First-principles data

Crystal	Space group	Method	Remark	Energy of mixing from SrCd2Sb2 and CaCd2Sb2 in the P-3m1 structure [meV/atom]
trigonal SrCaCd4Sb4	P-3m1	DFT (PBEsol)	doubtful: the cell and its end members may not have kept one structure	0.976